DFT results

Q: What does PBE give for Al2CoNi in Cmcm (+2% biaxial strain in (001), no Poisson relaxation)?
A: The average nearest-neighbor distance ⟨d_NN⟩ is 2.504 Å, the shortest Al–neighbor distance in the first coordination shell is 2.501 Å and the longest Al bond length in the first coordination shell is 2.930 Å.